ordered Mg0.75Zn0.25O (C2/m, #12), +1.5% (100) biaxial strain, out-of-plane dimension fixed by PET-OMAD-S (machine-learned potential) → energy relative to the unstrained structure 5.310 meV/atom, direction-averaged in-plane stress σip (positive for tension) 5.709 GPa
AlSiP (R3m, #160), under biaxial strain of +2.25% in the (11-20) plane by LDA → energy relative to the unstrained structure 11.73 meV/atom, direction-averaged in-plane stress σip (positive for tension) 4.038 GPa
Pb3Sn3S4Se2 (P3m1, #156), uniaxially strained by +2% along [0001], zero transverse strain by r²SCAN → energy relative to the unstrained structure 1.601 meV/atom, σ_uniaxial (tensile > 0) 0.805 GPa
half-Heusler TiIrSb (F-43m), +2.4% uniaxial strain along [110] by PET-OMAD-S+D3(BJ) (machine-learned potential) → energy relative to the unstrained structure 4.242 meV/atom, σ_uniaxial (tensile > 0) 3.378 GPa
c-BN, +1.5% shear, axes [110] and [001] by PBEsol+D3 → energy relative to the unstrained structure 1.914 meV/atom, shear stress σs 6.938 GPa
c-Zr3N4 (I-43d, #220), under biaxial strain of +1% in the (110) plane by AM05 → energy relative to the unstrained structure 2.960 meV/atom, direction-averaged in-plane stress σip (positive for tension) 4.496 GPa
PNO (Cc), +1.5% biaxial strain in the (001) plane by r²SCAN → energy relative to the unstrained structure 0.980 meV/atom, direction-averaged in-plane stress σip (positive for tension) 1.241 GPa
Heusler alloy TiRu2Ge, +3.6% shear, axes [110] and [001] by HSE06 → energy relative to the unstrained structure 7.946 meV/atom, shear stress σs 5.208 GPa